Within OFR2, orthorhombic FeAg₃F₇ in Cmmm, No. 65 is found to have a net magnetic moment of 0.36 μB/atom. Measurements on unstrained UGe2 (Cmmm) find a saturation moment per atom of 0.467 μB (low temperature). Within r2SCAN meta-GGA, orthorhombic uranium digermanide (UGe₂) in Cmmm, No. 65 (+1.5% biaxial strain in the (100) plane) is found to have a net magnetic moment of 0.67 μB/atom. tetragonal MnRu₅Al₄ in P4/mmm, No. 123 was studied in OFR2, where its net magnetic moment equals 0.22 μB/atom. monoclinic MgCd₂Cu₂O₅ in Cm, No. 8 was studied in r2SCAN meta-GGA (remark: not the ground state), where its net magnetic moment equals 0.20 μB/atom. copper(II) aluminate spinel was studied in r2SCAN+SOC, where its net magnetic moment equals 0.14 μB/atom. Within r2SCAN meta-GGA, orthorhombic Lu₃FeO₆ in Cmc2₁, No. 36 (on the lattice of La3FeO6) is found to have a net magnetic moment of 0.50 μB/atom. monoclinic NbFe₂Co₈ in C2/m, No. 12 was studied in DFT (PBEsol), where its net magnetic moment equals 1.28 μB/atom. Within rVV10, hexagonal RuCo₃ in P6̄m2, No. 187 is found to have a net magnetic moment of 1.04 μB/atom. Within HSE06 hybrid DFT, orthorhombic NiAgPt in Imma, No. 74 (at 4.5 GPa) is found to have a net magnetic moment of 0.32 μB/atom. Within r2SCAN meta-GGA, rhombohedral VMnCo₄Ga₂ in R3̄m, No. 166 (R-3m order with 100% unlike pairs) is found to have a net magnetic moment of 0.76 μB/atom. Cu2GaMnSe4 in Ama2 was studied in DFT (PBEsol) (remark: not the ground state), where its net magnetic moment equals 0.54 μB/atom. Within DFT-LDA, tetragonal RbMnTe₂ in I4̄m2, No. 119 is found to have a net magnetic moment of 0.99 μB/atom. hexagonal TaCoPd₆ in P6̄m2, No. 187 (on the lattice of TaNbPd6) was studied in r2SCAN meta-GGA, where its net magnetic moment equals 0.32 μB/atom. CsKReBr6 in F-43m was studied in HSE06 hybrid DFT (remark: not the ground state), where its net magnetic moment equals 0.33 μB/atom. MnB2GeO6 in R-3 (spins alternating (10-11) planes) was studied in HISS, where its net magnetic moment equals 0.00 μB/atom. cubic Co₃Ga in Pm3̄m, No. 221 (-1% biaxial strain in the (001) plane) was studied in PBEsol+SOC, where its net magnetic moment equals 0.98 μB/atom.